Computed values

MACE-MPA-0 (machine-learned potential) run on SnHf4Se9Te (Cm), freestanding sheet, 1-layer slab (remark: doubtful: it includes the strain energy of another functional's geometry) finished: formation enthalpy = -1.08 eV/atom
rVV10 run on zirconium titanium tin selenide (ZrTi2SnSe8) (C2/m) finished: formation enthalpy = -0.89 eV/atom
DFT (PBEsol) run on ordered Ta0.75Nb0.25Zn (I4mm) finished: formation enthalpy = 0.17 eV/atom
DFT (PBEsol) run on intermetallic Sc2Ag2Al (Cmmm) finished: formation enthalpy = -0.33 eV/atom
SevenNet-l3i5 (machine-learned potential) run on SrRuPb2O6 (P21/c) finished: formation enthalpy = -1.38 eV/atom
PET-OMat-S (machine-learned potential) run on intermetallic CrWMn2Rh12 (I4/mmm) finished: formation enthalpy = -0.17 eV/atom
SCAN run on silver mercury indium sulfide (AgHg2InS4) (I-42m) (remark: doubtful: it includes the strain energy of another functional's geometry) finished: formation enthalpy = -0.36 eV/atom
SevenNet-0 (machine-learned potential) run on nickel tin antimonide (Ni2SnSb) (Pmmn) finished: formation enthalpy = -0.29 eV/atom